Computed values

Compound & Symmetry & Functional & Remark & Formation energy per atom [eV per atom] \\
\hline
ZnNiP & I4/mmm & GGA-PBEsol & - & -0.4 \\
SrAlSiP$_3$ & P2$_1$ & PET-OMAD-S (machine-learned potential) & - & -0.6 \\
Hf$_3$VSi$_4$ & Pmmm & r²SCAN & - & -0.4 \\
TiFe$_2$Co$_2$Au & Imm2 & GGA-PBEsol & doubtful & -0.2 \\
TiHfMoSi$_6$ & P2 & MACE-MPA-0 (machine-learned potential) & - & -0.5 \\
Li3YSc2S3Te3 & P31m & PET-MAD-S 1.6 (machine-learned potential) & - & -1.7 \\
ordered Ba$_{0.5}$Ca$_{0.5}$ZnIn & P$\bar{3}$m1 & AM05 & - & -0.4 \\
K$_2$OsO$_2$Br$_2$Cl$_2$ & Fmmm & r2SCAN+D3(BJ)-ATM & - & -1.4 \\
ordered In$_{0.5}$Ga$_{0.5}$S$_{0.5}$Se$_{0.5}$ & C2/m & rVV10 & - & -0.5 \\
SrGa$_2$H$_2$ & P$\bar{3}$m1 & r²SCAN & - & -0.5 \\
ordered Nb$_{0.5}$Ta$_{0.5}$Al & Cmmm & SCAN & - & -0.3 \\
CdGa$_2$SiO$_6$ & R3 & r²SCAN & - & -2.1 \\